cubic GaCo2Nb(110) in Fm-3m, no. 225, t_film = 6.2 Å by PBEsol → surface energy γ 2.19 J/m2
ZnRhHf2, (110) slab, about 9 Å thick, with gold in place of the outermost rhodium by PBEsol → calculated band-gap energy 0.00 eV
Ti2V2C3N in R-3m, neutral N interstitial, 32-atom cell by mBEEF → DOS within ~0.4 eV of EF 0.373 states/eV per atom
Nb6Mn5Ru in Immm by HSE06 → DOS within ~0.4 eV of EF 0.305 states/eV per atom
Sc7AlN8 in Pmmm, neutral Sc vacancy (site 2 of 4), 32-atom cell by r2SCAN → average outward breathing displacement of the defect's nearest neighbours 0.148 Å, maximum change in position of a host atom 0.168 Å
monoclinic Pd7SnTe8 in Cm, no. 8, well-separated dopants by HSE06 → DOS within ~0.4 eV of EF 0.457 states/eV per atom
trigonal Al2Ta5ZrC4 in P-3m1, no. 164, Nb-for-Ta substitution (site 3 of 3), 1 out of 20 by PBEsol → DOS within ~0.4 eV of EF 0.262 states/eV per atom
orthorhombic NiPdSr2As4 in Amm2, no. 38 by PBEsol → lowest optical-branch frequency at the BZ center (negative for an imaginary mode) 73.24 cm^-1
hexagonal SnAgDy in P63mc, no. 186 by PBEsol → mean atomic volume 23.2 Å^3/atom
rhombohedral Sn3Ag4Se8 in R-3m, no. 166, neutral vacant Sn site, 30-atom cell, μi = μi(pure element) by BEEF-vdW (remark: doubtful: it includes the strain energy of another functional's geometry) → defect formation energy 1.76 eV
SrZn in Pnma, neutral C interstitial, 32-atom cell, Sr-rich by PBEsol → defect formation energy 1.58 eV
tetragonal CdLiPSe4 in I-4, no. 82 by r2SCAN+D3(BJ) → orientationally averaged effective hole mass (harmonic average) 0.777 m_0
tetragonal Ga2FeRu4Mg in P4/mmm, no. 123, neutral antisite Mg on the Ga sublattice (8-fold site), supercell of 32 atoms by PBEsol (remark: not the ground state) → DOS within ~0.4 eV of EF 0.845 states/eV per atom, degree of spin polarisation around EF 7.91 %, total magnetization of the cell 8.885 Bohr magnetons, max. atomic spin moment ms 2.324 Bohr magnetons
tetragonal GaInZnRh4Ti in I-4m2, no. 119 by PET-MAD-S 1.6 (machine-learned potential) → polycrystalline shear wave velocity 2.381 km/s, Debye temperature derived from elastic moduli 326.9 K
Ge7Si5 in Pm, neutral Si vacancy (site 2 of 5), 24-atom cell, Si-rich by r2SCAN+SOC (remark: doubtful: it includes the strain energy of another functional's geometry) → defect formation energy 3.05 eV
BaCaCoNaN in Imma by r2SCAN-L (remark: doubtful: it includes the strain energy of another functional's geometry) → excess enthalpy over a mechanical mixture of P4/mmm Ba2CoNaN and P4/mmm Ca2CoNaN 51.93 meV atom⁻¹